## AgKSiF₆ (space group P312), at the lattice parameters of RbAgSiF₆
HISS results
calculated band gap: 6.30 eV

## WPd3 (space group I4/mmm), +2% uniaxial strain along [110]
DFT-HSE06 results
calculated band gap: 0.00 eV